First-principles data

compound, method, remark, thermochemical threshold Eth(0 K) [eV]
gas-phase EI fragmentation pathway BFBr2 + e⁻ → BBr2 + F⁺ + 2e⁻, r2SCAN-D4//ωB97X-D3(BJ), not checked against measurements, 24.37
the gas-phase dissociative electron attachment e⁻ + IrCl(NH2) → IrCl + NH2⁻, r2SCAN-D4//ωB97X-D3(BJ), not checked against measurements; a ground state's spin is unsure, 3.05
gas-phase electron-impact dissociative ionization e + TaFCl → TaF⁺ + Cl + 2e, ωB97M-V//ωB97X-D3(BJ), not checked against measurements; a ground state's spin is unsure, 12.56
dipolar dissociation (DD) channel e⁻ + BaF2 → F⁻ + [BaF]⁺ + e⁻ (gas phase), ωB97M-V//ωB97X-D3(BJ), not checked against measurements, 7.42